Calculated properties

compound  case  theory  remark  breaking Cu-N bond distance at the TS [Å]  imaginary frequency of the transition state (magnitude, rigid slab) [1/cm]  net Bader charge of the adsorbate at the transition state [e]  ΔE_ZPE‡ for the forward reaction [eV]
reaction Cu(iPr-amd)* → Cu* + iPr-amd* on Al-terminated θ-CuAl2(001) precovered with 3.8 CH3 per nm²  1.83 nm² cell, iPr-amd: N,N'-diisopropylacetamidinate  rev-vdW-DF2  the surface itself rearranges; the layer rearranges into a lower form than its reference; the search may have missed a lower arrangement of the layer  2.74  42  -1.68  -0.02
ligand dissociation step CuO(Me-amd)(ad) → CuO(ad) + Me-amd(ad) on copper (111)  Me-amd: N,N'-dimethylacetamidinate  rev-vdW-DF2  -  2.62  61  -1.12  -0.03